Calculated properties

We ran HSE06 on a Si dangling bond (backed by three Si, a model of the Pb1 centre) near the interface of SiO2 on Si(001) under 1.5% biaxial tension (1.1 Å into Si from interface 1, EF = E_VBM(Si), H2 molecule reference) (remark: one site in one model; not checked against measurements) and found that its ΔEf (q = +1) from the H-terminated site is 1.05 eV, its ΔEf (q = 0) from the H-terminated site is 1.08 eV and its ΔEf (q = -1) from the H-terminated site is 2.10 eV. We ran HSE06 on a Si dangling bond (three Si back bonds) near the interface of La-doped HfO2/SiO2/Si(001) (0.7 Å into the Si from interface 4, the lower (001) face of Si against SiO2, Fermi level at the VBM of Si, against H2 molecules) (remark: one site in one model; not checked against measurements) and found that its ΔEf (q = +1) from the H-terminated site is 0.78 eV, its ΔEf (q = 0) from the H-terminated site is 0.92 eV and its ΔEf (q = -1) from the H-terminated site is 1.97 eV.